Simulation summary

When CsZn₂AlTe₄ (space group C222₁) is calculated with HSE06+D3, the formation energy is -0.70 eV per atom. We ran DFT (r2SCAN) on Cr$_{5}$Al$_{8}$ (space group No. 87) and found that its bulk modulus is 95 GPa. We ran DFT (r2SCAN) on PmSmMgSiO$_{6}$ (space group No. 4) and found that its volume is 10.7 Å³ per atom. When chalcopyrite lithium gallium ditelluride is calculated with the study of doping limits (r2SCAN, against HSE06's band edges), the p-type doping limit above the valence-band top is 0.19 eV, the n-type doping limit below the conduction-band bottom is 0.85 eV and the lower doping limit is 0.19 eV. When RbTi$_{4}$GeO$_{2}$Te$_{2}$ (space group No. 123) is calculated with DFT (r2SCAN), the formation energy is -1.67 eV per atom. We ran DFT (r2SCAN) on Ni$_{3}$Au$_{2}$Al$_{4}$ (space group No. 139) and found that its shear modulus is 48 GPa and its Young's modulus is 131 GPa. We ran r2SCAN+rVV10 on Mg$_{4}$AlSbTe$_{4}$ (space group No. 82) and found that its formation energy is -0.76 eV per atom. When the BaAl$_{2}$C$_{2}$ (001) surface (space group No. 11) is calculated with DFT (r2SCAN), the surface energy is 0.93 J/m². We ran DFT (r2SCAN) on Nd$_{2}$Ge$_{3}$O$_{9}$ (space group No. 2) and found that its formation energy is -2.56 eV per atom. We ran G0W0@r2SCAN on SrCaS2 (space group R-3m) (start: r²SCAN) and found that its least direct gap by G0W0 from r2SCAN is 5.06 eV and its excess of the least direct gap over the band gap by G0W0 from r2SCAN is 0.71 eV. When CoIrGa$_{2}$ (space group No. 123) is calculated with DFT (r2SCAN), the bulk modulus is 197 GPa. We ran DFT (r2SCAN) on Zr3FeAl5 (space group P-3m1) and found that its density is 4.98 g/cm³, its energy above competing phases is -2 meV/atom, its cohesive energy is 4.95 eV/atom and its states at Fermi level is 0.69 per eV per atom.